First-principles data

- gaseous dicarbonyl(cyclopentadienyl)(ethyl)ruthenium (RuCpEt(CO)2), Ru atom (bonded to 8 C), isolated molecule: PBEsol ΔSCF on r2SCAN+rVV10 geometries (remark: its lab check passed, but lacked some of these elements; its calibration, in a metal, may not carry over; less sure for a transition metal in a compound) Ru 3d5/2 CEBE (vs. vacuum, calibrated to one measured line) 287.08 eV
- (001)-oriented polar orthorhombic Hf0.5Zr0.5O2 (space group Pca2_1) between short-circuited titanium-terminated TiN(111) electrodes, 8 cation planes thick, ordered alloy, rock-salt TiN strained to fit the film, abrupt single-domain model, polarization counted from cubic fluorite, with 1/6 O removed for each outermost cation at its top interface: spin-polarized r2SCAN+rVV10 on geometries relaxed without spin (remark: not checked against measurements) ΔE (P_up state minus P_down state) 0.13 J/m2
- organosilica glass (SiCOH) with Si:CH3 = 3:1 (model composition Si30C10O55H30), reaction Si-CH3 + H2O → Si-OH + CH4 of one molecule with one Si-CH3 bond, at one 1.83 Å bond picked as typical, with the attacked Si bonded to O at 1.61, O at 1.63, O at 1.65 and C at 1.83 Å, and the leaving C to 3 H and 1 Si at angles of 110°, 111° and 112° to the bond: transition-state theory on r2SCAN+rVV10 (remark: not checked against measurements; the glass is a bond-switching model; may be several orders of magnitude too high; no tunnelling or back reaction) log10 of the first-order rate constant in s⁻¹ at 25 °C for a molecule adjacent to the bond -23.3, lg r at 25 °C (reaction frequency r per bond in s⁻¹, gas uptake equilibrated at 1 bar) -23.5
- c-diindium trioxide, point defect Os(In), in its lowest form at each charge: HSE (remark: not checked against measurements) trace of the relaxation volume tensor for q = +2, E_F at the VBM -3.3 Å³, Ω_rel for q = +2 with E_F at the conduction-band minimum 8.6 Å³
- aqueous half-reaction [Cu(OH)4]⁻ + H⁺ + e⁻ ⇌ [Cu(OH)3(H2O)]⁻: r2SCAN-D4/SMD//B3LYP-D4 with no outer waters (remark: the same calculation in ωB97M-V/SMD missed its lab check; the method's mean absolute error on like measurements is 0.26 V) standard reduction potential vs. SHE 0.81 V
- single Cl adatom on monolayer MoS2: rev-vdW-DF2 (remark: the same calculation in r2SCAN+rVV10 missed its lab check on barriers) lowest hopping diffusion barrier 0.231 eV
- am-InGaZnO4, O atom (neighbours Zn at 1.85 Å (which has 4 O), Zn at 1.98 Å (4 O), Zn at 2.00 Å (4 O), In at 2.26 Å (6 O); 2.45 Å from the defect) at interstitial H (charge 0; as H on metal; nearest metals Zn at 1.8 Å, Zn at 2.4 Å, Ga at 2.4 Å, In at 2.5 Å and In at 2.9 Å): LAK on r2SCAN geometries (remark: a learned potential made the glass; this form is never the stable one in HSE06) s-orbital spin population in the atom's PAW sphere 0.003 electrons, p-projected spin density integrated over the atomic PAW sphere 0.088 electrons
- benzotriazole adsorbed on bare Rh(111), coverage 1.01 per nm², intact: r2SCAN+rVV10 net Bader charge of the adsorbate -0.61 e, change in surface work function due to the adsorbate -1.19 eV